InBi (indium monobismuthide) (No. 129), (001)-oriented surface, t_film = 10.0 Å by GGA-PBE => surface energy 0.2 J/m2
Cu4Zn (I4/m), (110) surface, 4.1 Å film by RPBE => density of states within about 0.2 eV of the Fermi level 0.327 states/eV per atom
W₂Mo₂Se₇Te (No. 6) by PBE+D3(BJ) => theoretical widest gap near the Fermi level 0.710 eV, theoretical gap between filled and empty levels 0.710 eV
ZrTi₅O₆ (No. 174) by MACE-MPA-0 (machine-learned potential) => volume 11 Å³/atom